{"compound": "intermetallic ScZrCo2In", "space_group": "Cmmm", "method": "PBEsol", "remark": "doubtful: it includes the strain energy of another functional's geometry", "energy of formation [eV/atom]": -0.36}
{"compound": "WNbS3Se", "space_group": "P3m1", "method": "PBE+D3(BJ)", "energy of formation [eV/atom]": -0.95}
{"compound": "Ca2NI", "space_group": "R-3m", "method": "LDA", "remark": "doubtful: it includes the strain energy of another functional's geometry", "energy of formation [eV/atom]": -1.56}
{"compound": "Sn2S3Te", "space_group": "P3m1", "method": "PET-OMat-S (machine-learned potential)", "remark": "doubtful: it includes the strain energy of another functional's geometry", "energy of formation [eV/atom]": -0.03}
{"compound": "Hf3Si4Ge7", "space_group": "Cm", "method": "PET-OMat-S (machine-learned potential)", "energy of formation [eV/atom]": 0.02}
{"compound": "thallium cadmium tin telluride (Tl2CdSnTe4)", "space_group": "I-42m", "method": "PET-MAD-S 1.6 (machine-learned potential)", "energy of formation [eV/atom]": -0.42}
{"compound": "hafnium titanium sulfide (HfTiS4)", "space_group": "P-4m2", "method": "PBEsol", "energy of formation [eV/atom]": -1.19}
{"compound": "magnesium zinc sulfide (MgZnS10)", "space_group": "C2/m", "method": "LDA", "remark": "doubtful: it includes the strain energy of another functional's geometry", "energy of formation [eV/atom]": -0.21}